We ran PET-MAD-S 1.6 (machine-learned potential) on Ba2PdH4 (I4/mmm) and found that its E_f is -0.60 eV/atom.
We ran r²SCAN+rVV10 on the scandium cadmium aluminum oxide ScCdAlO4 (R3m) (remark: doubtful: it includes the strain energy of another functional's geometry) and found that its E_f is -2.89 eV/atom.
When the strontium cadmium oxide Sr2CdO3 (I4/mmm) is calculated with DFT-r2SCAN, the E_f is -2.41 eV/atom.
We ran DFT-PBEsol on the cesium indium sulfide CsInS2 (I-4m2) and found that its E_f is -0.95 eV/atom.